Simulation summary

Compound; Symmetry; Case; Theory; Remark; ΔE_sub [eV]
AlGa2In5Sb8; Amm2, #38; substitutional Si impurity at the Ga site (Si_{Ga}), 1 in 4; GGA-PBE; doubtful; 1.09
As2BaCuZn; I-4m2, #119; substitutional Cs impurity at the Ba site (Cs_{Ba}), 1 in 5; GGA-PBE; -; 2.07
marcasite-type RuSb2; Pnnm, #58; substitutional Pb impurity at the Sb site (Pb_{Sb}), 1 in 16; PET-MAD-S 1.6+D3(BJ) (machine-learned potential); -; 0.87
WMoSi4; P21/m; As substituting for Si (next to 2 Mo, 5 Si and 3 W), 1 in 16; PET-OMAD-S (machine-learned potential); -; 1.02
GeMg4Si; P4/mmm, #123; substitutional Cu impurity at the Mg site (Cu_{Mg}), 1 in 16; PET-OMat-S (machine-learned potential); -; 0.87
GeSb2Se2Te2; R3m; Bi substituting for Ge, 1 in 4; PET-OMAD-S (machine-learned potential); doubtful: it includes the strain energy of another functional's geometry; -0.27
Li2NbO6Os; R-3, #148; substitutional Bi impurity at the Nb site (Bi_{Nb}), 1 in 4; GGA-PBEsol; -; 6.35
Ge4Si6W5; P1, #1; substitutional As impurity at the Ge site (As_{Ge}) (site 4 of 4), 1 in 8; PET-OMAD-S (machine-learned potential); -; 0.29
Mg2Pt; Fm-3m, #225; substitutional Sn impurity at the Mg site (Sn_{Mg}), 1 in 16; PET-OMAD-S (machine-learned potential); -; -0.26
NiP4Si3; Fmm2, #42; substitutional Tl impurity at the Si site (Tl_{Si}) (site 2 of 2), under +0.75% of biaxial strain in the (110) plane, 1 in 12; r²SCAN; doubtful: it includes the strain energy of another functional's geometry; 1.70
Al5As2P3; I-4m2, #119; substitutional Si impurity at the Al site (Si_{Al}) (next to 4 As), 1 in 25; LDA; doubtful: it includes the strain energy of another functional's geometry; 1.56
Ga3AsP2; P21; Sn substituting for Ga (site 2 of 3), 1 in 12; GGA-PBEsol; doubtful; 1.44